Computed values

1. one additional Ir atom in an sp²-bonded amorphous BN network, charge state q = +1, lowest-energy site per supercell, averaged over supercells: r2SCAN (remark: the glass is a bond-switching model; the guest binds to a flaw of the glass in some cells) QTAIM charge of Ir 0.34 e, total magnetic moment 0.0 Bohr magnetons